First-principles data

## pristine Cu₂O(111), ordered monolayer of the thiol C2H6S (R-SH → RS* + H*, R = ethyl, H* on a surface anion), 3.23 × 10¹⁴ molecules/cm², 1 per cell
rev-vdW-DF2 results
remark: not checked against measurements; a non-stoichiometric surface may be more stable; includes a rearrangement of the surface
energy of reaction per attached molecule starting from the unfunctionalised substrate and the gas (negative if downhill): -1.82 eV
reaction energy per unit area relative to the uncoated surface and gas-phase molecules (negative = favorable): -5.9 eV/nm²

## bare Cu(100), ordered monolayer of the thiol C12H10S (R-SH → RS* + ½ H2, R = biphenyl-4-yl), 4.51 molecules per nm², 2 per cell
rev-vdW-DF2 results
remark: not checked against measurements; without the metal adatoms that real thiolates bind
energy of reaction per attached molecule starting from the unfunctionalised substrate and the gas (negative if downhill): -2.13 eV
reaction energy per unit area relative to the uncoated surface and gas-phase molecules (negative = favorable): -9.6 eV/nm²